Compound, Space group, Theory, v_L (polycrystal) [km/s], Polycrystalline transverse sound velocity [km/s], Debye temperature from elastic constants [K]
Au3Fe, Pmmn, r2SCAN, 3.444, 1.374, 182.2
AuRb2I, Fm-3m, SevenNet-l3i5 (machine-learned potential), 2.007, 0.909, 87.76
Pt3Ag3Y2P2, Fmm2, PBEsol, 4.271, 2.163, 275.8
V2ScLuO8, I-4m2, PBEsol, 6.593, 3.218, 468.6